DFT results

Formula  Symmetry  Case  Functional  Remark  Result
OH-terminated amorphous Al2O3 (7.2 OH nm⁻²)  -  surface Al atom (bonded to 5 O, and to F of the adsorbate; 1.8 Å below the adsorbate-free surface's top heavy atom) beside intact adsorbed SF4, at a coverage of 0.90/nm²  r2SCAN on r2SCAN+rVV10 geometries  one small patch, and a learned potential made the glass; the surface is metastable, as it has a lower form; partly dissociated, with a bond stretched by over 18%; at best metastable, as a reacted form is lower  Al Bader charge (ground state) 2.53 e; Bader charge on core-ionised Al, counting the hole's positive charge 2.98 e
wurtzite AlN  P63mc  interstitial O, charge -2, atom: Al with 1 O at 1.79 Å and 4 N at 1.96 to 2.01 Å, 1.8 Å from the defect  r²SCAN  -  net Bader charge on Al in the ground state 2.42 e; shift in the QTAIM atomic charge of Al from its value in the defect-free crystal 0.02 e